DFT results

1. Ba2TlIO6 (R-3): MS-PBEl formation energy -1.55 eV per atom
2. CaPdO3 (calcium palladium oxide) (Cmcm): r2SCAN meta-GGA formation energy -1.72 eV per atom
3. ordered In0.6Ga0.4P0.4Sb0.6 (C2): WC (remark: doubtful: it includes the strain energy of another functional's geometry) formation energy -0.14 eV per atom
4. La2SbSe (P4/mmm): optPBE-vdW formation energy -1.67 eV per atom
5. HgPb5Se4Te2 (P-6m2): DFT (PBEsol) formation energy -0.28 eV per atom
6. ordered Sc0.5Ga0.5N (R3m): DFT-LDA (remark: doubtful: it includes the strain energy of another functional's geometry) formation energy -1.35 eV per atom
7. LaYV2O8 (lanthanum yttrium vanadium oxide) (I-4m2): DFT-LDA formation energy -3.34 eV per atom
8. MgInAlS4 (I-4): optB88-vdW (remark: doubtful: it includes the strain energy of another functional's geometry) formation energy -1.21 eV per atom
9. Rb3KBr3ClF4 (Amm2): DFT (PBEsol) formation energy -1.88 eV per atom
10. Ti2PdRhZn2In2 (P-4m2): r²SCAN+rVV10 formation energy -0.43 eV per atom
11. Rh2ZnGe (rhodium zinc germanide) (P4/mmm): HSE06 hybrid DFT formation energy -0.67 eV per atom
12. ordered Cd0.625Hg0.375Se0.5Te0.5 (R3m): DFT (PBEsol) formation energy -0.34 eV per atom
13. ordered Sn0.5Si0.5O2 (P2/c): r2SCAN meta-GGA formation energy -2.34 eV per atom
14. ZnP2 (zinc diphosphide) (Pna21): PET-OMat-S+D3(BJ) (machine-learned potential) formation energy -0.20 eV per atom; vs experiment: ZnP2 (phase not stated): formation enthalpy -101.7 kJ/mol (298 K)
15. Mg2MoO5 (Cmcm): r²SCAN+D3(BJ)-ATM formation energy -2.53 eV per atom
16. intermetallic ZrCuAg2 (I-4m2): r²SCAN+SOC formation energy 0.01 eV per atom